First-principles data

Calculations on Zr4CN3 (Pm-3m) with GGA-PBE yield a formation energy from the elements of -1.59 eV atom⁻¹.
Calculations on KRb2Bi (F-43m) with PET-MAD-S 1.6 (machine-learned potential) yield a formation energy from the elements of -0.50 eV atom⁻¹.
Calculations on GaAlP2 (P3m1) with LDA yield a formation energy from the elements of -0.50 eV atom⁻¹.
Calculations on Cs12O2Br5Cl3 (R32) with GGA-PBEsol yield a formation energy from the elements of -1.73 eV atom⁻¹.
With GGA-PBE, we obtain for Al2HfO5 (Cmcm) (remark: doubtful: it includes the strain energy of another functional's geometry) a formation energy from the elements of -3.15 eV atom⁻¹.
With SCAN, we obtain for scheelite-type ZrGeO4 (remark: doubtful: it includes the strain energy of another functional's geometry) a formation energy from the elements of -2.86 eV atom⁻¹.
With LDA, we obtain for MgZrO3 (R-3) a formation energy from the elements of -3.52 eV atom⁻¹.
Calculations on Rb2PdTe2 (Immm) with SevenNet-l3i5 (machine-learned potential) yield a formation energy from the elements of -0.83 eV atom⁻¹.
With PBEsol+D3(BJ), we obtain for alpha-Al2O3 (remark: doubtful: it includes the strain energy of another functional's geometry) a formation energy from the elements of -3.16 eV atom⁻¹. When Al2O3 (R-3c) is measured, the formation enthalpy is -1675.3 kJ/mol (α-corundum, 298 K).
Calculations on Li2TiO3 (Immm) with r²SCAN (remark: doubtful: it includes the strain energy of another functional's geometry) yield a formation energy from the elements of -2.82 eV atom⁻¹. Measurements on Li2TiO3 (A) find a formation enthalpy of -1670.7 kJ/mol (298 K).
Calculations on RuIr (P-6m2) with rVV10 (remark: doubtful: it includes the strain energy of another functional's geometry) yield a formation energy from the elements of 0.00 eV atom⁻¹.
Calculations on SnPb3F8 (Pm-3m) with GGA-PBE (remark: doubtful: it includes the strain energy of another functional's geometry) yield a formation energy from the elements of -2.30 eV atom⁻¹.
Calculations on Si3Ge9N16 (P1) with PET-OMat-S (machine-learned potential) (remark: doubtful: the cell isn't fully relaxed) yield a formation energy from the elements of -0.37 eV atom⁻¹.
Calculations on Li3AlGa2O6 (C2/m) with PBE+D3(BJ) (remark: doubtful: it includes the strain energy of another functional's geometry) yield a formation energy from the elements of -2.12 eV atom⁻¹.
With r²SCAN, we obtain for SnGe2SiO8 (Pmmn) a formation energy from the elements of -2.06 eV atom⁻¹.
Calculations on BaSrTi2O6 (Imm2) with GGA-PBEsol yield a formation energy from the elements of -3.20 eV atom⁻¹.
Calculations on a 2D form of HfPtSe4 with LDA (remark: doubtful: it includes the strain energy of another functional's geometry) yield a formation energy from the elements of -0.79 eV atom⁻¹.
With MACE-MPA-0 (machine-learned potential), we obtain for MnS2 (Pa-3) a formation energy from the elements of -0.50 eV atom⁻¹. When MnS2 (hauerite, Pa-3) is measured, the formation enthalpy is -223.8 kJ/mol (298 K).
Calculations on Pb3S2Se (P-3m1) with PET-OMat-S (machine-learned potential) yield a formation energy from the elements of -0.55 eV atom⁻¹.
With revTPSS, we obtain for GeHf3O8 (P-4m2) (remark: doubtful: it includes the strain energy of another functional's geometry) a formation energy from the elements of -2.78 eV atom⁻¹.
Calculations on HfTiGe2 (Amm2) with GGA-PBEsol (remark: doubtful: it includes the strain energy of another functional's geometry) yield a formation energy from the elements of -0.52 eV atom⁻¹.
With GGA-PBE, we obtain for SrZrO3 (Pnma) (remark: doubtful: it includes the strain energy of another functional's geometry) a formation energy from the elements of -3.41 eV atom⁻¹. In experiments on SrZrO3 (Pnma), the formation enthalpy is -1767.3 kJ/mol (298 K).
Calculations on ZrGe2O6 (C222) with GGA-PBEsol yield a formation energy from the elements of -2.16 eV atom⁻¹.
Calculations on a 2D form of Mo2ReS5Se with MACE-MPA-0 (machine-learned potential) yield a formation energy from the elements of -0.68 eV atom⁻¹.